Relaxed structures from a DFT study of the aqueous cleavage of the Si-N bond of SiF3-NHSiH3 (a cluster model of silicon nitride) by acid hydrolysis with H3O⁺; no further explicit waters

They can include metastable forms and fragments. Learned potentials proposed many of the starting structures.

The reactants' complex (3 F, 7 H, 1 N, 1 O and 2 Si atoms, charge +1, singlet), relaxed in B3LYP-D4 in a continuum of water:
14
pbc="F F F"
F -2.398 0.119 1.638
Si -1.76 -0.235 0.248
F -2.075 0.895 -0.797
F -2.337 -1.604 -0.271
N -0.015 -0.36 0.401
Si 0.958 -1.26 -0.917
O 0.847 2.129 0.585
H 0.229 -0.771 1.321
H 0.71 -2.689 -0.666
H 0.373 -0.771 -2.178
H 2.348 -0.835 -0.69
H 1.092 2.507 -0.277
H 1.645 2.209 1.134
H 0.384 0.667 0.468

The products' complex (3 F, 7 H, 1 N, 1 O and 2 Si atoms, charge +1, singlet), relaxed in B3LYP-D4 in a continuum of water:
14
pbc="F F F"
F -0.396 1.789 -1.181
Si 0.567 1.001 -2.157
F 1.786 1.944 -2.514
F -0.212 0.732 -3.507
N 0.09 -1.125 1.297
Si -1.178 0.105 1.84
O 0.997 -0.336 -1.39
H -0.288 -2.082 1.239
H -2.211 0.064 0.791
H -0.453 1.385 1.91
H -1.645 -0.381 3.149
H 0.897 -1.171 1.937
H 1.573 -1.021 -1.769
H 0.472 -0.904 0.355

An intermediate (3 F, 7 H, 1 N, 1 O and 2 Si atoms, charge +1, singlet), relaxed in B3LYP-D4 in a continuum of water:
14
pbc="F F F"
F 0.663 -1.925 -0.91
Si 0.757 -0.516 -0.158
F 1.302 0.819 -0.852
F 0.455 -0.473 1.415
N -1.025 -0.087 -0.588
Si -1.847 1.292 0.322
O 2.544 -0.943 0.173
H -1.076 0.106 -1.601
H -2.286 0.713 1.603
H -0.824 2.339 0.481
H -2.972 1.718 -0.53
H -1.601 -0.935 -0.474
H 2.775 -1.821 0.534
H 3.137 -0.287 0.587
